{"formula": "Ir(acac)2 adsorbed on Si-terminated IrSi(011) (axes b < a < c)", "case": "acac: acetylacetonate", "xc": "r2SCAN+rVV10//rev-vdW-DF2", "remark": "the same calculation in rev-vdW-DF2 missed its lab check", "formation energy relative to Ir(s), CH4(g), H2O(g) and H2(g) [eV]": 9.34}
{"formula": "gas-phase reaction IrCp(CO)(PF3) → IrCp(CO) + PF3", "xc": "CCSD(T)//PBE0-D3(BJ)", "remark": "not checked against measurements; a ground state's spin is unsure", "bond strength as the dissociation enthalpy at T = 298 K [kJ/mol]": 296.6}